When the (100) surface plane of Cr2NiB2 [Immm, #71] (t_film = 10.6 Å) is calculated with HISS, the density of states N(E) averaged over approximately EF ± 0.2 eV is 0.254 states/eV per atom.

We ran r2SCAN on a freestanding sheet of NbCrS5 [P21/m, #11] (2-layer) and found that its density of states N(E) averaged over approximately EF ± 0.2 eV is 0.277 states/eV per atom, its electron spin polarization in an energy window around EF is 57.38 % and its largest single-site spin moment (m_max) is 2.682 μ_B.

We ran HSE06 on the (100) surface plane of CaNi2P4 [Fddd, #70] (t_film = 5.1 Å) and found that its density of states N(E) averaged over approximately EF ± 0.2 eV is 0.321 states/eV per atom.

When Ti3W3Al2 [R32, #155] is calculated with PBEsol, the density of states N(E) averaged over approximately EF ± 0.2 eV is 1.116 states/eV per atom, the Hill-averaged shear modulus GH is 69.31 GPa, the VRH-averaged elastic modulus E is 184.6 GPa, the second-order elastic constant C11 is 271.5 GPa, the second-order elastic constant C12 is 133.8 GPa and the second-order elastic constant C13 is 139.5 GPa.

We ran HSE12s on the (110) surface plane of Zr3Ni2Si4 [C2/m, #12] (t_film = 10.8 Å) and found that its density of states N(E) averaged over approximately EF ± 0.2 eV is 0.268 states/eV per atom.

We ran TASK on the (010) surface plane of AgSn2Bi [P21/m, #11] (t_film = 13.0 Å) and found that its density of states N(E) averaged over approximately EF ± 0.2 eV is 0.523 states/eV per atom.

When a (100)-cut slab of YAu (roughly 11 Å in thickness, outermost Au sites occupied by Ag) is calculated with HSE06, the density of states N(E) averaged over approximately EF ± 0.2 eV is 0.528 states/eV per atom.

When the (010) surface plane of Zr2S3 [C2/m, #12] (t_film = 21.4 Å) is calculated with LDA, the density of states N(E) averaged over approximately EF ± 0.2 eV is 0.382 states/eV per atom.

When the (100) surface of Zr2Co2Sn [P4/mbm] (14.2 Å film) is calculated with HSE06, the density of states N(E) averaged over approximately EF ± 0.2 eV is 0.470 states/eV per atom.

When tetragonal CrB [I41/amd, #141] is calculated with PBEsol, the density of states N(E) averaged over approximately EF ± 0.2 eV is 0.524 states/eV per atom.

When ZrNbAlC [P-6m2, #187] is calculated with SOGGA, the density of states N(E) averaged over approximately EF ± 0.2 eV is 0.387 states/eV per atom.

When In2AsSb [C2/m, #12] is calculated with r2SCAN, the density of states N(E) averaged over approximately EF ± 0.2 eV is 0.514 states/eV per atom.

When a freestanding sheet of Hf2TaSe6 [R-3, #148] (2-layer) is calculated with r²SCAN+rVV10, the density of states N(E) averaged over approximately EF ± 0.2 eV is 0.408 states/eV per atom.

When the (10-11) surface of Ir3Cu2 [R-3m] (4.6 Å film) is calculated with HSE06 (remark: doubtful: the cells may differ in a second way, such as a distortion that only some of them made, so their differences needn't come from the stated change), the density of states N(E) averaged over approximately EF ± 0.2 eV is 0.878 states/eV per atom.

When the (010) surface of HfZr3Nb [P-1] (7.0 Å film) is calculated with HSE06, the density of states N(E) averaged over approximately EF ± 0.2 eV is 0.936 states/eV per atom.

We ran r2SCAN on the (101) surface plane of Nb5Ir4Rh [P4/mmm, #123] (t_film = 11.2 Å) and found that its density of states N(E) averaged over approximately EF ± 0.2 eV is 0.752 states/eV per atom.